Computed values

Formula	Case	Method	Remark	Weight of the assigned motion in the band [%]
α-cristobalite SiO₂(101) with a surface NH₂ density of 4.9 nm⁻²	band of the twist of NH2 bonded to Hf and Si (mixed with the rock of NH2 bonded to Hf and Si; one mode per cell) at the reacting site after the step N-H* + Hf(NEtMe)4 → N-Hf(NEtMe)3* + HNEtMe, 1.6 nm² cell	r²SCAN+rVV10	one of several forms of this termination; the product may have lower forms	63